Crystal  Symmetry  Case  Method  Remark  Result
Ir3Pt  Cmmm  +2.4% uniaxial strain along [100]  PET-OMAD-S (machine-learned potential)  -  strain energy Es 10.97 meV per atom; uniaxial stress (tension positive) 9.866 GPa
InGaAlN3  P3m1  -  DFT (PBE)  doubtful  directionally averaged hole effective mass (harmonic mean) 0.365 mₑ